crystal; theory; theoretical density from the RPA equilibrium volume [g/cm³]; experiment
huanzalaite (MgWO4); derived from the RPA on the volume (on r2SCAN's orbitals); 6.91; density 6841 kg/m³, or 6.841 g/cm³